Computed values

Formula  System  Functional  Remark  Result
dissociation of adsorbed HCOO into adsorbed CO2 and H on Ir(111)  -  RPBE//rev-vdW-DF2  -  activation barrier from the adsorbed reactant 1.23 eV
loss of one O atom from adsorbed MoOF4 to the Mo(110) surface, leaving MoF4* and O*, at an oxygen precoverage of 8.0 atoms per nm²  1.12 nm² cell  r2SCAN+rVV10//rev-vdW-DF2  the same calculation in rev-vdW-DF2 missed its lab check on clean surfaces' barriers; the layer rearranges into a higher form than its reference, and a lower one may exist  activation barrier from the adsorbed reactant 0.04 eV; reverse activation barrier from the separately adsorbed products 0.76 eV; energy of the transition state relative to the gas-phase reactant -2.82 eV; energy of the transition state less that on the clean surface, both relative to the gas 1.25 eV
AlH2(CH3)(ads) → AlH(CH3)(ads) + H(ads) on Al-terminated θ-phase CuAl2(001)  -  rev-vdW-DF2  this method missed its lab check  activation barrier from the adsorbed reactant 0.36 eV; energy of the transition state relative to the gas-phase reactant -1.53 eV
cyclo[C(CH2CH3)(SiCl3)CHCHCHCH]* to cyclo[C(CH2CH3)(SiCl2)CHCHCHCH]* + Cl* over Ni-terminated δ-Ni2Si(100) (axes b < a < c)  -  optB88-vdW//rev-vdW-DF2  the same calculation in rev-vdW-DF2 missed its lab check  activation barrier from the adsorbed reactant 0.73 eV; energy of the transition state relative to the gas-phase reactant -1.26 eV
*CHCHC → *CCHC + *H on CH3C*-precovered Rh(111), 4.0 CH3C* nm⁻²  1.01 nm² cell  optB88-vdW//rev-vdW-DF2  the same calculation in rev-vdW-DF2 missed its lab check on clean surfaces' barriers  activation barrier from the adsorbed reactant 0.76 eV; reverse activation barrier from the separately adsorbed products 0.61 eV; energy of the transition state less that on the clean surface, both relative to the gas 0.12 eV
the reaction SiHCl* → SiCl* + H* on Si/Ti-terminated Ti5Si3(0001)  -  RPBE//rev-vdW-DF2  the program warned about an electronic state; its magnetic state may differ from rev-vdW-DF2's; the barrier may be too low, as DFT didn't follow the whole path  activation barrier from the adsorbed reactant 0.79 eV
on-surface decomposition Al(N(CH3)2)* → Al* + N(CH3)2* over Al/Sc-terminated Al3Sc(111)  -  r2SCAN+rVV10//rev-vdW-DF2  the same calculation in rev-vdW-DF2 missed its lab check  activation barrier from the adsorbed reactant 0.71 eV
CH3C(CH3)CH3* → CH3C(CH2)CH3* + H* on the Al-terminated RuAl(100) surface  -  rev-vdW-DF2  this method missed its lab check  activation barrier from the adsorbed reactant 1.41 eV
dissociation of adsorbed CH3C(O)2CHC(CH)O into adsorbed CH3C(O)2CC(CH)O and H on Ru(10-15)  -  r2SCAN+rVV10//rev-vdW-DF2  the same calculation in rev-vdW-DF2 missed its lab check  activation barrier from the adsorbed reactant 0.52 eV
Al(N(CH3)2)Cl(ads) → Al(N(CH3)2)(ads) + Cl(ads) on γ-TiAl(110) (Al termination)  -  rev-vdW-DF2  this method missed its lab check  activation barrier from the adsorbed reactant 0.81 eV
reaction SiI* → I* + Si* on Si/Ti-terminated C54-TiSi2(131) (axes a < b < c)  -  r2SCAN+rVV10//rev-vdW-DF2  the same calculation in rev-vdW-DF2 missed its lab check; the surface itself rearranges  activation barrier from the adsorbed reactant 0.52 eV
dissociation of adsorbed SiCl3N(CH3)2 into adsorbed N(CH3)2 and SiCl3 on the Si-terminated TaSi2(10-12) surface  -  r2SCAN+rVV10//rev-vdW-DF2  the same calculation in rev-vdW-DF2 missed its lab check  activation barrier from the adsorbed reactant 1.41 eV; energy of the transition state relative to the gas-phase reactant 0.65 eV